Computed values

| Compound | Symmetry | System | Functional | Remark | Result |
|---|---|---|---|---|---|
| a 5-atom Mn cluster on TiN(111), with a full layer of F in the places of the next N | - | lowest form found, unreacted with the surface | RPBE | the same calculation in r2SCAN+rVV10 missed its lab check; a larger cell may hold a lower, longer shape; rests on an intact structure that is metastable against reacting with the surface; a cluster changed between flat and heaped in this method; an idealized termination | cohesive energy per atom of the adsorbed cluster, including its bonding to the surface, vs. free atoms (positive = bound) 1.25 eV; fragmentation energy into adsorbed clusters of 3 and 2 atoms 2.89 eV |
| amorphous In-Zn oxide (In:Zn = 2:1) | - | O atom (bonded to 3 In and 1 Zn; 3.86 Å from the defect) at an O vacancy with one H 3.8 Å away (charge -1; as H on metal; the missing O was bonded to 3 In and 1 Zn; the metals nearest to the vacant site are Zn at 1.8 Å, In at 1.8 Å, In at 2.2 Å, Zn at 2.9 Å and In at 3.2 Å) | DFT-r2SCAN | not checked against measurements; a learned potential made the glass; it may ionize in a larger cell; metals trap two of the electrons, and in HSE06 such forms are almost never as stable as charge +1; without the cell's charged background, about 0.2 eV higher per unit of positive charge; with the core hole its sign may differ | initial-state contribution to the O 1s binding energy shift from the average over O atoms in the defect-free film 0.43 eV; initial-state contribution to the O 1s binding energy shift, referenced to the same atom with no defect present 0.09 eV |
| dimer-reconstructed Si(100)-(2×1) surface with each dimer atom capped by one H | - | etch step Cl(g) → Cl (on its neighbour Si), with the surface's Si-Si parted (the first reaction of Cl• near the Si-Si back bond of (*Si)2(*SiH)SiCl), 1.18 nm² surface cell | r2SCAN+rVV10 | this method missed its lab check on barriers; a barrierless path may exist; another bond may react more easily; its electronic state is in doubt; semilocal DFT tends to lower or remove radicals' barriers; the etchant has already bound at the start; the path was followed in a higher electronic state; the saddle covers only part of the step; the saddle may be that of another motion | reverse activation energy 0.26 eV |
| NbN | P-6m2 | vacancy-mediated migration of Pd, occupying the N lattice site, associated with a missing N atom | DFT-r2SCAN | this method missed its lab check; an upper bound | extrinsic diffusion activation energy (fixed vacancy concentration) 2.72 eV |
| the aqueous cleavage of the Si-N bond of SiF3-N(SiH3)2 (a cluster model of silicon nitride) by HF2⁻ | - | 2 further explicit waters, etchant at 1 mol/L, associative path | ωB97M-V/C-PCM//B3LYP-D4 | this method missed its lab check | Gibbs energy ΔG at 25 °C of the third intermediate (an adduct) referenced to infinitely separated reactants -66.5 kJ/mol; G(TS4) − G(separated reactants) for Si-N cleavage at 25 °C -53.4 kJ/mol; product-complex free energy at 25 °C, referenced to the free reactants -74.2 kJ/mol |
| bixbyite In2O3 | Ia-3 | Se on O's site, net spin 0 μB at charge +4 and 1 μB at charge +3 | HISS | it has rearranged away from the named sites; one charge is never the lowest (negative U); such values missed their lab check | vertical defect-to-conduction-band transition energy, initial charge +3 3.36 eV |
| amorphous In-Ga-Zn-O (In:Ga:Zn = 5:1:6) | - | O atom (bonded to 2 In and 2 Zn; 3.18 Å from the defect) at an O vacancy holding two H (charge +2; as one H on metal and a hydroxyl; the missing O was bonded to 1 In and 2 Zn; nearest metals Zn at 1.9 Å, Zn at 2.0 Å, In at 2.2 Å, Zn at 2.7 Å and Zn at 3.1 Å) | DFT-r2SCAN | not checked against measurements; a learned potential made the glass; without the cell's charged background, about 0.2 eV higher per unit of positive charge; with the core hole its sign may differ | initial-state contribution to the O 1s binding energy shift from the average over O atoms in the defect-free film 0.19 eV; initial-state contribution to the O 1s binding energy shift, referenced to the same atom with no defect present -0.15 eV |
| β-Si3N4(0001) with 6.0 NH2 and 6.0 NH per nm² | - | reaction Ni(CO)4 → Ni(CO)3* + CO (neutral ligand's displacement), 1.50 nm² cell | rev-vdW-DF2//r2SCAN+rVV10 | not checked against measurements | activation energy from the adsorbed state 1.09 eV; E_TS relative to separated reactants 0.77 eV; reverse barrier height with respect to the products in their adsorbed state 0.34 eV; overall energy barrier including desorption (largest rise from any state to a later one) 1.09 eV |